First-principles data

amorphous InGaO_x (In/Ga = 3/1), In atom (neighbours O at 2.01, 2.04, 2.05, 2.23 and 2.43 Å; nearest metal Ga at 3.28 Å; 2.23 Å from the defect) at an O vacancy (charge +2; the missing O was bonded to 3 In and 1 Ga; nearest metals In at 1.9 Å, In at 2.2 Å, Ga at 2.4 Å, In at 2.6 Å and In at 3.3 Å)
functional: LAK ΔSCF on r2SCAN geometries
remark: not checked against measurements; a learned potential made the glass; without the cell's charged background, about 0.2 eV higher per unit of positive charge
In 3d core-level shift (CLS) from the mean In binding energy in the pristine film: 0.53 eV

reduced-density amorphous InGaZnO₄ (ρ = 4.75 g cm⁻³), metal with a share of the trapped electrons at an O vacancy (charge 0)
functional: HSE06 ΔSCF on r2SCAN geometries
remark: not checked against measurements; a learned potential made the glass; some sites aren't minima in HSE06; some sites include a lasting rearrangement of the glass
ΔBE(In 3d) relative to the In mean in the defect-free film (max of 34 In sites): 0.29 eV
In 3d XPS BE shift variability between sites where the probed atom is In (1 SD, n = 34): 0.36 eV
mean In 3d core-level binding-energy shift over the 16 sites bonded to 3 O (relative to the In mean in the defect-free film): -0.19 eV
mean In 3d core-level binding-energy shift over the 16 sites bonded to 4 O (relative to the In mean in the defect-free film): -0.38 eV